According to DFT-HSE06, O interstitial near the amorphous Al$_2$O$_3$/amorphous InGa$_3$Zn$_2$O$_8$ interface (1.2 Å into the amorphous Al2O3 from interface 2, bonded to 1 Ga + 1 O + 1 Zn at charge +2, bonded to 2 Al + 1 Zn at charge -2) (remark: one site in one model) has a total spin magnetisation in charge state 0 of 0.00 μB, a shortest interatomic distance from the O atom to a bonded neighbor, O, charge state 0 of 1.473 angstrom and an IAO atomic charge of O for the defect in charge state 0 of -0.45 e.
At the DFT-r2SCAN level, an O atom (bonded to 2 In and 2 Zn; 3.50 Å from the defect) at an O vacancy (charge 0; the missing O was bonded to 2 In and 1 Zn; nearest metals In at 1.7 Å, Zn at 2.0 Å, In at 2.2 Å, In at 3.1 Å and Zn at 3.8 Å) in non-crystalline In-Zn oxide of metal composition In:Zn = 1:1 (remark: such values missed their lab check; a learned potential made the glass; the sign means little, as η is near 1) shows a ¹⁷O quadrupole coupling constant (C_Q) of 1.63 MHz and an EFG asymmetry parameter η of 0.92.
At the HSE06-D3(BJ)//r2SCAN+rVV10 level, the reaction Cl* + H* → HCl(g) (recombinative desorption) at two neighbouring top atoms (C-Cl and C-H) on 4H-polytype SiC(000$\bar{1}$) otherwise covered by H (slab model with a 0.98 nm² lateral cell) (remark: not checked against measurements; its electronic state is in doubt) shows a ΔE$_{rxn}$ (adsorbed products, before desorption) of 3.48 eV and a product desorption energy of 0.21 eV.
At the r2SCAN+rVV10 level, the reaction F(g) → F(surface) on initially bare Si0.5Ge0.5(100), with buckled dimers (p(2×2)), after adsorbing 16.3 F per nm² (periodic surface cell, 1.23 nm² in area) (remark: this method missed its lab check on metals; a rebuilt layer, which a real surface needn't reach; one random arrangement of the alloy) shows an average reaction energy from zero to this coverage of -5.23 eV.
At the LAK with a full core hole on r2SCAN geometries level, an O atom (neighbours Ga at 1.80 Å (which has 4 O), Zn at 1.87 Å (4 O), In at 2.20 Å (6 O); 3.53 Å from the defect) at an O vacancy (charge 0; the missing O was bonded to 1 Ga and 2 Zn; nearest metals Zn at 1.8 Å, Zn at 2.4 Å, Ga at 3.5 Å, Zn at 3.6 Å and Zn at 3.6 Å) in amorphous InGaZnO4 (remark: such values missed their lab check; a learned potential made the glass; it may ionize in a larger cell; includes a lasting rearrangement of the glass) shows an O K-edge NEXAFS onset shift referenced to the same atom without the defect of -0.35 eV and an O K-edge XAS centroid shift vs. the same atom in the defect-free structure of 0.28 eV.
At the r2SCAN+rVV10 with PBEsol's Born charges and ε∞ level, (Al, Sb) co-doped rutile TiO$_2$ with 1 Al and 1 Sb on Ti sites in 16 formula units (lowest arrangement found, stress-free, space group Fmm2, the ideal rutile cell's axes a ≤ b, single domain at 0 K and fixed strain) (remark: this method missed its lab check; functionals disagree over twofold along one direction; the cell is polar, so this may be a frozen ferroelectric's response; undoped rutile TiO2 comes out much too soft) shows a minimum principal static relative permittivity of 164, an intermediate principal static dielectric constant of 180 and a static relative permittivity ε$_r$ (maximum principal value) of 266.
At the DFT-r2SCAN level, a free-standing 1.35 nm thick (100) film of Ir [Fm-3m] (7 atomic layers) (remark: this method missed its lab check on elements' work functions) shows a WF of 5.65 eV.
At the r2SCAN+rVV10 level, wurtzite-structure AlN with an overall cation-site Y fraction of 8.33% and the dopants filling adjacent cation layers along c in turn (variable-cell relaxation to zero stress, Al$_{44}$Y$_4$N$_{48}$ supercell) shows a longitudinal sound velocity v$_{33}$^D of 10.13 km s⁻¹.